Q: What does GGA-PBEsol give for Sn6Ge3PbSi2 (C2) (remark: doubtful: it includes the strain energy of another functional's geometry)?
A: The alloy formation enthalpy from the P-4m2 parent compounds Sn2GeSi and Sn2GePb is 4.646 meV per atom.